| Compound | Space group | System | Functional | Remark | Result |
|---|---|---|---|---|---|
| α-alumina | R-3c, #167 | H–H complex (H_i–H_i), charge +1, spin 1/2, about C1 symmetry, nucleus: O with 1 H at 1.76 Å and 4 Al at 1.87 to 2.01 Å, 1.76 Å from the atom with the most spin | r2SCAN on HSE06 geometries | this charge is never the stable one | quadrupolar coupling constant χ of oxygen-17 1.64 MHz; spin-up minus spin-down electron count in the atom's Voronoi cell 0.095 electrons |
| gas-phase dissociation Mo(O)EtCl → MoOCl + C2H5 | - | - | r2SCAN-D4//ωB97X-D3(BJ) | not checked against measurements; a ground state's spin is unsure | BDE at 0 K 2.40 eV |
| germanium–hydrogen bond scission in Ge(OH)3-H on reaction with OH⁻ under aqueous conditions | - | extra explicit waters: 3, etchant: 1 M, mechanism: associative | r2SCAN-D4/SMD//B3LYP-D4 | this method missed its lab check; ωB97M-V's barriers for Ge and SiGe are far above those from measured etch rates | Gibbs free energy barrier at 25 °C (largest rise from the reactants or any preceding minimum) 80.6 kJ mol⁻¹; log10 of the pseudo-first-order Eyring rate constant per bond in s⁻¹ at 25 °C and 1 mol/L etchant -1.3 |
| rock salt magnesium oxide | - | Ni in an interstitial position (Ni_i) | DFT-HSE06 | a lower state may be missing; less sure for a partly filled d or f shell; the host's gap may be too narrow; this method missed its lab check | transition level ε(+/2+) measured from the VBM 1.94 eV; transition level ε(+/2+) measured down from the CBM 4.59 eV; transition level ε(0/+) measured from the VBM 4.27 eV; transition level ε(0/+) measured down from the CBM 2.27 eV |
| C2H6 on amorphous SiO2 with 4.1 OH/nm² | - | adsorbed without dissociation, 0.69/nm² | ωB97M-V//r2SCAN+rVV10 | the same calculation in r2SCAN+rVV10 missed its lab check; one small patch, and a learned potential made the glass; the surface is metastable, as it has a lower form | ΔE_ads (negative means binding) -0.37 eV |
| cubic palladium (Pd) | Fm-3m, #225 | diffusion of interstitial Cl | PBEsol on rescaled r2SCAN geometries | not checked against measurements; run without spin, though r2SCAN would give the crystal moments | E_m (3D diffusion, without ZPE) 0.56 eV; 3D diffusion barrier with r2SCAN zero-point correction 0.54 eV |
| amorphous multicomponent oxide with In, Ga and Zn cations in a mole ratio of 2:3:1 | - | Ga atom (bonded to 5 O at 1.89 to 2.03 Å), no defects, quench #2 | DFT-r2SCAN | such values missed their lab check; a learned potential made the glass; the sign means little, as η is near 1 | ⁷¹Ga C_Q 13.2 MHz; electric field gradient asymmetry parameter 0.97 |
| surface reaction CHCHCHCH(ads) + O(ads) → CHCHCHC(ads) + OH(ads) on Ru(0001) | - | - | rev-vdW-DF2 | - | transition-state C–H bond length for the bond being broken 1.48 angstrom; H–O distance in the transition state, forming bond 1.30 angstrom; imaginary frequency of the transition state (magnitude, rigid slab) 1616 cm-1; total net Bader charge of the adsorbed species in the TS geometry -1.49 e; ZPE correction to the forward barrier -0.13 eV |
| gas-phase (CH2SiH3)2 fragmentation yielding SiH3CH2CH2 and SiH3 | - | parent molecule: 1,4-disilabutane | CCSD(T)//ωB97X-D3(BJ) | not checked against measurements | BDE at 0 K 3.50 eV |
| gas-phase reaction Bi(SiMe3)Cl2 → BiCl2 + SiMe3 | - | - | a collision-limit estimate on ωB97M(2)//PBE0-D3(BJ) | not checked against measurements | upper limit of log10 k∞ (k∞ in s⁻¹) at 200 °C -6.5; upper limit of log10 k∞ (k∞ in s⁻¹) at 300 °C -2.1; upper limit of log10 k∞ (k∞ in s⁻¹) at 400 °C 1.1 |
| Si(111), with one H on each top Si atom | - | etch step (*Si)SiH(OH)2 → *SiH + Si(OH)2(g) (Si(OH)2 leaving), 1.15 nm² cell | RPBE//r2SCAN+rVV10 | not checked against measurements | ΔE_rxn before desorption of the products 1.15 eV |
| NH2/H-terminated AlN(10-10) (one NH2 on each surface Al, one H on each surface N) | - | band of the antisymmetric N-C stretch of CH3 bonded to N (mixed with the skeletal bend at Hf bonded to five N; 2 modes per cell) at the reacting site after the step N-H* + Hf(NMe2)4 → N-Hf(NMe2)3* + HNMe2, in-plane cell area of 0.9 nm² | rev-vdW-DF2 | the product may have lower forms | intensity-weighted average harmonic wavenumber 1146 cm-1 |
| Ca-W co-doped m-Hf0.5Zr0.5O2 (P21/c), 6.25 cat% Ca and 6.25 cat% W | - | fully relaxed, single Hf14Zr14Ca2W2O64 SQS | DFT-PBEsol | not checked against measurements | mean high-frequency relative permittivity 5.23 |
| gas-phase dissociation Hf(OMe)4(OH2) → Hf(OMe)3(OH2) + OCH3 | - | - | PBE0-D3(BJ)//ωB97X-D3(BJ) | not checked against measurements | BDE at 0 K 4.92 eV |
| planar-constrained hexagonal h-GaN with 16.7% of the cations replaced by Lu | - | epitaxially strained to the (0001) plane of the wurtzite phase at -3% biaxial strain, single Ga40Lu8N48 SQS | DFT (LDA) | not checked against measurements | ΔE vs. wurtzite film 578.2 meV per formula unit |
| surface reaction WO(OH)(ads) + H(ads) → WO(ads) + H2O(ads) on W(110) | - | - | harmonic transition-state theory on optB88-vdW//rev-vdW-DF2 | the same calculation in rev-vdW-DF2 missed its lab check on barriers; the saddle is only one stage's, and another may be higher; DFT didn't follow the whole path | log10 of the forward rate constant in s⁻¹ at 200 °C, per site at unit coverages -13.1; log10 of the forward rate constant in s⁻¹ at 300 °C, per site at unit coverages -8.3; log10 of the forward rate constant in s⁻¹ at 400 °C, per site at unit coverages -4.9; log10(k_rev/s⁻¹) at 300 °C, per site at unit coverages 9.8 |
| SiICH3 adsorbed on the Cu(111) surface | - | - | r2SCAN+rVV10//rev-vdW-DF2 | the same calculation in rev-vdW-DF2 missed its lab check; some starts fell apart, so it may be short-lived | formation energy (gas-phase reference states: CH4, SiH4, HI, H2) 0.82 eV |
| silicon oxycarbide (amorphous, 9 at% C, 0 at% H, model formula Si42C10O64) | - | reaction Si-O + H2 → Si-H + H-O of one molecule with one Si-O bond, min. found across such bonds | rev-vdW-DF2 on r2SCAN+rVV10 geometries | the same calculation in r2SCAN+rVV10 missed its lab check on reaction energies; the glass is a bond-switching model | ΔE_r with respect to the isolated gas molecule and the empty glass host (exothermic if < 0) -0.16 eV |
| a free-standing (001) film of 5 cation layers cut from monoclinic (P21/c) Hf0.5Zr0.5O2 | - | Hf and Zr in alternate planes, bare | LDA on r2SCAN+rVV10 geometries | not checked against measurements | surface energy per unit area (mean of both faces) 1.90 J/m²; relative energy with the bulk monoclinic (P21/c) phase set to zero 632.1 meV per cation; parent-crystal ΔE vs. bulk monoclinic (P21/c) 0.3 meV per cation; absolute vacuum-level difference between the two surfaces 0.04 eV |
| fcc rhodium(111) electrodes sandwiching roughly 5 Å of melt-quenched TiN | - | minimum energy among 3 small samples, stack listed from the bottom, parallel close-packed rows, electrodes aligned with each other | DFT-PBEsol | the same calculation in r2SCAN missed its lab check; a learned potential made the glass; the film has reacted with the leads | W_sep (rigid) at the weakest rigid cut 3.64 J/m²; relaxed W_sep at the weakest rigid cut 2.79 J/m²; rigid W_sep of the interface between lower Rh and TiN 4.77 J/m²; rigid work of separation between the TiN and the upper Rh 3.64 J/m² |
| Mg at the Σ5 (210)[001] symmetric tilt boundary in body-centred cubic Mo | - | solute concentration per unit boundary area: 1.13 nm⁻² | RPBE | the same calculation in r2SCAN missed its lab check | most negative segregation energy among the sites, from the most stable site in bulk Mo (negative = attractive) -0.59 eV |
| polar orthorhombic (Pca21) HfO2 with Er on 6.25% of the cation sites and compensating vacancies on 1.56% of the O sites | - | Hf30Er2O63 SQS (one configuration), (111) film, in-plane strain 0% biaxial, single domain, long axis labelled 1, polarization axis labelled 3 with its sense taken from the fluorite parent | r2SCAN+rVV10 | not checked against measurements | effective thin-film piezoelectric coefficient d33,f (substrate-clamped, along the surface normal) -1.72 pm/V |
| elementary reaction Ta(CH3)3Cl2* + H* → Ta(CH3)2Cl2* + CH4* on ε-TaN(10-11) with N termination | - | - | harmonic transition-state theory on rev-vdW-DF2 | this method missed its lab check on barriers; a lower path, on which other bonds change too, may exist; a much lower path may exist | log10 of the forward rate constant in s⁻¹ at 200 °C, per site at unit coverages -5.1; log10 of the forward rate constant in s⁻¹ at 300 °C, per site at unit coverages -2.0; log10 of the forward rate constant in s⁻¹ at 400 °C, per site at unit coverages 0.3; log10(k_rev/s⁻¹) at 300 °C, per site at unit coverages -4.9 |
| COOH* dissociation into CO* and OH* on Rh(111) | - | - | optB88-vdW//rev-vdW-DF2 | not checked against measurements | ΔE of reaction with adsorbates at infinite separation -0.51 eV |
| HfO2(-111) (monoclinic, hydroxylated, terminal OH 2.3/nm², bridging OH 2.3/nm²) | - | band of the bend of OH bonded to two Hf (the lower in wavenumber of 2 such; 2 modes per cell) at the reacting site before the step OH* + EtSH → SEt* + H2O, in-plane cell area of 1.3 nm² | rev-vdW-DF2 | such values missed their lab check in r2SCAN+rVV10 | intensity-weighted average harmonic wavenumber 939 cm-1 |
| CHCHC on the Si-terminated C49-TiSi2(021) surface (a < c < b) | - | - | r2SCAN+rVV10//rev-vdW-DF2 | the same calculation in rev-vdW-DF2 missed its lab check | formation energy with CH4(g) and H2(g) as reference states 3.45 eV |
| gaseous NiF3⁻ | - | anion of: nickel trifluoride | ωB97M-V//ωB97X-D3(BJ) | - | multiplicity of the most stable spin state 3 |
| the gas-phase reaction Co(Me-amd)2 → Co(Me-amd)(CH3) + CH3NCNCH3 | - | Me-amd: N,N'-dimethylacetamidinate | optB88-vdW//PBE0-D3(BJ) | not checked against measurements; a ground state's spin is unsure | ΔH_r(T = 298 K) 210.1 kJ mol⁻¹ |
| gas-phase DEA reaction ReO3H + e⁻ → ReO2H + O⁻ | - | - | ωB97M-V//ωB97X-D3(BJ) | not checked against measurements; a ground state's spin is unsure | E_th (thermochemical, 0 K) 5.01 eV |
| argutite (germanium dioxide) | - | P substituting for Ge (PGe), defect charge +1, conc. 1E20 cm-3, w/o free-carrier scattering, directional avg. | r2SCAN + T-matrix and Boltzmann transport | this method missed its lab check on dopants that give free carriers; the defect's scattering is probably a little low | κ_L (300 K, defect IFC perturbation only) 47.7 W m-1 K-1 |
| Si–N bond cleavage in Si(OH)3-NH2 (a silicon nitride cluster model) by OH⁻ with N(CH3)4⁺ in aqueous solution | - | associative mechanism, not the lowest pathway located, 3 additional explicit waters, preformed etchant complex at 1 mol/L | LC-ωPBE-D3(BJ)/SMD//B3LYP-D4 | this method missed its lab check; ωB97M-V's Si-N barriers are far below those from measured etch rates | Gibbs free energy barrier at 25 °C (largest rise from the reactants or any preceding minimum) 58.1 kJ mol⁻¹ |
| amorphous Ga-Zn-O with Ga:Zn = 5:1 | - | O atom (neighbours Ga at 1.85 Å (which has 4 O), Ga at 1.88 Å (3 O), Zn at 2.18 Å (5 O); 2.71 Å from the defect) at an O vacancy (charge 0; the missing O was bonded to 3 Ga; nearest metals Ga at 1.5 Å, Ga at 1.9 Å, Ga at 2.5 Å, Ga at 3.1 Å and Ga at 3.5 Å) | HSE06 on r2SCAN geometries | such values missed their lab check; a learned potential made the glass; the sign means little, as η is near 1 | C_Q(¹⁷O) 3.87 MHz; electric field gradient asymmetry parameter 0.93 |